Computed values

Q: What does r2SCAN+rVV10 give for the reaction [C2H3O2]* + HfCpCl3 → Cl* + [C2H3O2]Hf(C5H5)Cl2 (HfCpCl3 = trichloro(cyclopentadienyl)hafnium) at a full inhibitor layer of acetic acid (bound by AcOH + NH2* → C2H3O2* + NH3; 4.3 per nm²) on amorphous Si3N4 with surface densities of 4.3 NH2 and 4.3 NH per nm² (lateral cell area: 1.16 nm²) (remark: not checked against measurements; its edge-sharing tetrahedra may be unusually reactive; one patch of a glass that a learned potential made; the slab has a lower form)?
A: The ΔE, separated reactants → separated products is 0.24 eV.

Q: What does optB88-vdW//rev-vdW-DF2 give for the reaction Ir(cyclo[CCH2CH2CHCHCH2CH2CH])* → Ir* + cyclo[CCH2CH2CHCHCH2CH2CH]* on Ir(111) precovered with 3.9 C per nm² (simulation cell of 1.03 nm² in the surface plane) (remark: this method puts whole depositions too far uphill; the layer rearranges into a higher form than its reference, and a lower one may exist; the search may have missed a lower arrangement of the layer)?
A: The energy change of the surface reaction, each species adsorbed on its own is 1.61 eV.

Task: estimate the rev-vdW-DF2//r2SCAN+rVV10 result for the reaction TaCl5 → TaCl4* + Cl* at a full inhibitor layer of aniline (bound by aniline → C6H6N* + ½ H2; 2.6 per nm²) on Mo (110), bare (lateral cell area: 1.54 nm²) (remark: not checked against measurements; the inhibitors move aside, over an unknown barrier).
Answer: E(adsorbed products) − E(separated reactants) -0.10 eV

Task: estimate the rev-vdW-DF2//r2SCAN+rVV10 result for the reaction BuPO3H2 → O2P(OH)Bu* + H* (by O-H scission, opening one of the surface's Si-O bonds; BuPO3H2 = butylphosphonic acid) on methyl-terminated amorphous SiO2 with residual OH (2.8 Si-CH3 and 1.4 OH per nm²), a model of SiOCH (lateral cell area: 1.45 nm²) (remark: not checked against measurements; one patch of a glass that a learned potential made; the slab may have a lower form).
Answer: E(adsorbed products) − E(separated reactants) -0.54 eV

Q: What does rev-vdW-DF2 give for the reaction Ti(CH3)(Cp)* → Ti(Cp)* + CH3* on Si-terminated C49-TiSi2(021) (axes a < c < b) (remark: this method puts whole depositions too far uphill)?
A: The energy change of the surface reaction, each species adsorbed on its own is -1.25 eV.

Q: What does rev-vdW-DF2//r2SCAN+rVV10 give for the reaction [S]* + HfCp2Me2 → Me* + [S]Hf(C5H5)2Me* (HfCp2Me2 = bis(cyclopentadienyl)dimethylhafnium) at a full inhibitor layer of butanethiol (bound by BuSH → C4H9* + S* + ½ H2; 2.7 per nm²) on W (110), bare (lateral cell area: 1.48 nm²) (remark: not checked against measurements)?
A: The E(adsorbed products) − E(separated reactants) is 0.74 eV.

Task: estimate the rev-vdW-DF2 result for the reaction Al(C2H5)F2* → Al(C2H5)F* + F* on Al-terminated RuAl(100) (remark: this method puts whole depositions too far uphill).
Answer: energy change of the surface reaction, each species adsorbed on its own 0.82 eV

Q: What does rev-vdW-DF2//r2SCAN+rVV10 give for the reaction BH3(g) → BH2* + H* (dissociative adsorption; BH2 goes to the C atom and H to the Si atom) at an atom of a step's edge and a top atom bonded to it (bare C and bare Si) on 4H-SiC(0001) with bilayer-height steps and H termination away from the reaction site (2.62 nm² slab cell) (remark: not checked against measurements)?
A: The overall reaction energy, from the separated reactants to the product is -3.09 eV.

Q: What does rev-vdW-DF2 give for the reaction Mo(CH3NCH2)(N(CH3)2)3* → Mo(N(CH3)2)3* + CH3NCH2* on Mo/N-terminated β-Mo2N(001) (remark: this method puts whole depositions too far uphill)?
A: The energy change of the surface reaction, each species adsorbed on its own is -1.55 eV.

Task: estimate the r2SCAN+rVV10//rev-vdW-DF2 result for the reaction Al(CH3CH(CH2)CH3)(iPr-amd)* → Al(CH3CH(CH2)CH3)* + iPr-amd* on Al/Co-terminated CoAl(110) (iPr-amd: N,N'-diisopropylacetamidinate) (remark: this method puts whole depositions too far uphill; the slab's lower magnetic state isn't used).
Answer: energy change of the surface reaction, each species adsorbed on its own -0.15 eV

Task: estimate the rev-vdW-DF2 result for the reaction Ti(CH3CH(CH3)O)(NH)* → Ti(CH3CH(CH3)O)* + NH* on N/Ti-terminated TiN(100) (remark: this method puts whole depositions too far uphill).
Answer: energy change of the surface reaction, each species adsorbed on its own 2.48 eV

Task: estimate the optB88-vdW//rev-vdW-DF2 result for CNH* → NH* + C* on Al-terminated γ-TiAl(110) (remark: not checked against measurements).
Answer: energy change of the surface reaction, each species adsorbed on its own -1.07 eV

Q: What does rev-vdW-DF2 give for the formation of adsorbed Cp and SiI2 from adsorbed cyclo[CH(SiI2)CHCHCHCH] on silicon-terminated hexagonal MoSi2(10-11) (remark: not checked against measurements; the surface itself rearranges)?
A: The energy change of the surface reaction, each species adsorbed on its own is -0.02 eV.

Task: estimate the PBE0-D3(BJ) on r2SCAN+rVV10 geometries result for the reaction Si-O + NH3 → Si-NH2 + H-O of one molecule with one Si-O bond in FSG dielectric (SiOF) with [F] = 7 at.% (Si36F8O68) (lowest value found among bonds of this type) (remark: the same calculation in r2SCAN+rVV10 missed its lab check on reaction energies; the glass is a bond-switching model).
Answer: Δ_rE relative to the infinitely separated molecule and glass, negative if exoergic -0.05 eV

Task: estimate the r2SCAN+rVV10//rev-vdW-DF2 result for the reaction SiCl(CH3)2* → Si(CH3)2* + Cl* on Co(0001) (remark: not checked against measurements).
Answer: energy change of the surface reaction, each species adsorbed on its own -0.52 eV

Task: estimate the RPBE//rev-vdW-DF2 result for the reaction cyclo[CH2CH2CH2CHCH2CH2CHCH]* → cod* + H* on Ru(0001) (cod: 1,5-cyclooctadiene) (remark: not checked against measurements).
Answer: energy change of the surface reaction, each species adsorbed on its own -0.17 eV